Computed values

Task: estimate the r2SCAN+rVV10 result for AgPH₂Se₂ (space group C2/m).
Answer: hole effective mass along b 0.40 m_0, hole effective mass mh* at 7° from [001] 1.2 m_0 and valence-band hole effective mass at an angle of 7° to the reciprocal axis a* 7.5 m_0

Task: estimate the r2SCAN+rVV10 result for K₃CeBr₇ (space group Cm).
Answer: mh at 5° to the (001) plane normal 0.86 m_0 and hole effective mass along b 5.7 m_0

Task: estimate the r2SCAN+U result for CsMoP₂O₇ (space group P2₁/c).
Answer: hole effective mass along b 5.1 m_0, hole eff. mass (2° from a) 8.5 m_0 and mh at 2° to the (001) plane normal 21 m_0

Q: What does r2SCAN meta-GGA give for Sr2EuBiO6 (space group R-3)?
A: The basal-plane hole effective mass is 2.7 m_0 and the hole effective mass along [001] is 3.5 m_0.

Q: What does r2SCAN meta-GGA give for Rb₂PbHf₃O₈ (space group R3m)?
A: The basal-plane hole effective mass is 6.1 m_0 and the hole effective mass along [001] is 1.6 m_0.

Q: What does r2SCAN+rVV10 give for Ba₃InP₃ (space group Pnma)?
A: The hole effective mass along b is 0.53 m_0, the hole effective mass along [001] is 1.7 m_0 and the a-axis hole mass mh,a is 4.9 m_0.

Task: estimate the r2SCAN+rVV10 result for C₉H₁₄Br₄ (space group P1̄).
Answer: hole mass 11° off [111] 6.5 m_0, hole mass 23° off [11̄1̄] 10 m_0 and hole mass 13° off [011̄] 16 m_0

Q: What does r2SCAN+rVV10 give for HgN₂F₂ (space group C2/m)?
A: The hole effective mass along b is 1.6 m_0 and the a-axis hole mass mh,a is 3.2 m_0.